Crystal & Case & Functional & Remark & Result \\
\hline
aminated monoclinic HfO2(001), with 3.8 bridging NH2 and 3.8 bridging OH per nm² & band of the twist of NH2 bonded to two Hf (mixed with the wag of NH2 bonded to two Hf; 2 modes per cell) at the reacting site before the step N-H* + MoO2Cl2 → N-MoO2Cl* + HCl, 1.1 nm² cell & PBEsol & not checked against measurements; rough, from few k-points & IR intensity per cell summed over both in-plane directions 55 km/mol \\
OH-terminated α-cristobalite SiO$_2$(101) with 4.9 single Si-OH groups per nm² & band of the O-H stretch of hydrogen-bonded OH bonded to Si (2 modes per cell) at the reacting site after the step O-MoCl4* + N2H4 → O-MoCl3(NHNH2)* + HCl (earlier: MoCl5 binds at O-H and loses Cl as HCl), in-plane cell area of 1.6 nm² & PBEsol & not checked against measurements; the product may have lower forms & integrated IR absorption intensity per cell, polarised along the surface normal 360 km/mol \\
pristine Ir(111) & band of the Ir-Si stretch of Si bonded to three C and Ir (mixed with the skeletal bend at Si bonded to three C and Ir; one mode per cell) at the reacting site before the step Cl* + SiMe3* → SiMe3Cl (earlier: SiMe3Cl dissociates at its bond to Cl), in-plane cell area of 1.0 nm² & rev-vdW-DF2 & not checked against measurements & integrated IR absorption intensity per cell, polarised along the surface normal 13 km/mol \\
hydroxyl-terminated α-Al$_2$O$_3$(0001) (15.3 μ-OH/nm²) & band of the Si-O stretch of O bonded to two Al and Si (one mode per cell) at the reacting site after the step O-H* + Si(nPr)Cl3 → O-Si(nPr)Cl2* + HCl, in-plane cell area of 1.4 nm² & PBEsol & not checked against measurements; the product may have lower forms; rough, from few k-points & IR intensity per cell summed over both in-plane directions 37 km/mol \\
pristine Mo(110) & band of the symmetric C-H stretch of CH3 bonded to three Mo (one mode per cell) at the reacting site after the step OMe* → O* + CH3* (earlier: OMe is adsorbed alone), in-plane cell area of 1.1 nm² & r²SCAN+rVV10 & not checked against measurements; the product may have lower forms & integrated IR absorption intensity per cell, polarised along the surface normal 0.1 km/mol \\
amorphous InGaZnO4 with 6.9 OH per nm² & band of the C-C stretch of CH3 bonded to C (mixed with the rock of CH3 bonded to C; antisymmetric N-C stretch of CH2 bonded to C and N; the higher in wavenumber of 2 such; one mode per cell) at the reacting site before the step O-H* + O-SiH2(NEt2)* → (O)2SiH2* + HNEt2 (earlier: SiH2(NEt2)2 binds at O-H and loses NEt2 as HNEt2), 1.2 nm² cell & r²SCAN+rVV10 & not checked against measurements; one small patch, and a learned potential made the glass & integrated IR absorption intensity per cell, polarised along the surface normal 2.0 km/mol \\
pristine Ru(0001) & band of the antisymmetric C-H stretch of CH3 bonded to C (2 modes per cell) at the reacting site before the step Et* + H* → C2H6 (earlier: C2H6 dissociates at a bond to H), in-plane cell area of 1.0 nm² & PBEsol & not checked against measurements & integrated IR absorption intensity per cell, polarised along the surface normal 2.0 km/mol \\
clean Si(001)-2×1 & band of the scissor of SiH2 bonded to two Ge (one mode per cell) at the reacting site after the step SiH2(g) → SiH2* (at the two atoms of one dimer (bare Ge and bare Ge)), 2.4 nm² cell & r²SCAN+rVV10 & not checked against measurements; the product may have lower forms & integrated IR absorption intensity per cell, polarised along the surface normal 65 km/mol \\
rutile-phase SnO$_2$(110), clean & band of the antisymmetric Sn-O stretch of O bonded to Mo and three Sn (mixed with the Sn-O stretch of O bonded to Mo and Sn; the lower in wavenumber of 2 such; one mode per cell) at the reacting site after the step MoO2Cl2 → MoO2Cl* + Cl*, in-plane cell area of 1.3 nm² & PBEsol & not checked against measurements; the product may have lower forms; rough, from few k-points & IR intensity per cell summed over both in-plane directions 120 km/mol \\
pristine Rh(111) & band of the up-and-down vibration of H bonded to three Rh (2 modes per cell) at the reacting site after the step H2 → H* + H* (H2 dissociates at a bond to H), in-plane cell area of 1.0 nm² & rev-vdW-DF2 & not checked against measurements; the product may have lower forms & integrated IR absorption intensity per cell, polarised along the surface normal 0.1 km/mol \\
β-Si$_3$N$_4$(0001) with 6.0 NH$_2$/nm² and 6.0 NH/nm² & band of the C-C stretch of C bonded to three C and Ru (mixed with the antisymmetric deformation of CH3 bonded to C; one mode per cell) at the reacting site after the step Ru(dmbd)(CO)3 → Ru(dmbd)(CO)2* + CO (dmbd = 2,3-dimethylbutadiene), in-plane cell area of 1.5 nm² & rev-vdW-DF2 & not checked against measurements; the product may have lower forms & integrated IR absorption intensity per cell, polarised along the surface normal 0.0 km/mol \\